First-principles data

| formula | space group | case | theory | result |
|---|---|---|---|---|
| MnBr2 | - | sheet | PBEsol | ionization energy 5.76 eV |
| Al1 N3 Sc1 Y1 | P3m1 | -1.2% uniaxial deformation along [1-100] | PBE | calculated smallest direct gap 1.409 eV |